DFT results

Crystal  Space group  System  Method  Bader charge on Ni in the most stable configuration [e]  Ni magnetic moment in the lowest-energy configuration [μB]  Defect-induced volume change upon relaxation, lowest-energy state [Å^3]  Minimum Ni-C distance in the ground state [Å]
NbC  Fm-3m  nickel diffusing by the vacancy mechanism, occupying the Nb lattice site, associated with a missing Nb atom  r2SCAN  0.82  1.13  -5.6  2.14